Calculated properties

SevenNet-0 (machine-learned potential) gives IrPt (I41/amd) an enthalpy of formation of 0.1 eV per atom.
HSE06+D3(BJ) gives Si6H16O4P2 (No. 2) (remark: doubtful: it includes the strain energy of another functional's geometry) an enthalpy of formation of -0.5 eV per atom.
DFT (r2SCAN) gives Au2InBi (Pmmm) an enthalpy of formation of -0.1 eV per atom.
hybrid DFT (HSE06) predicts that TlSiP (No. 160) has an enthalpy of formation of 0.2 eV per atom.
MACE-MPA-0 (machine-learned potential) predicts that Ti2NbPt (Ama2) has an enthalpy of formation of -0.6 eV per atom.
MACE-MPA-0 (machine-learned potential) gives Ti3Ag (No. 221) an enthalpy of formation of 0.1 eV per atom.
DFT (r2SCAN) predicts that MnCo3Al2 (P-3m1) (remark: doubtful: it includes the strain energy of another functional's geometry) has an enthalpy of formation of -0.4 eV per atom.
SevenNet-l3i5 (machine-learned potential) gives Mn3Si2 (No. 166) an enthalpy of formation of -0.3 eV per atom.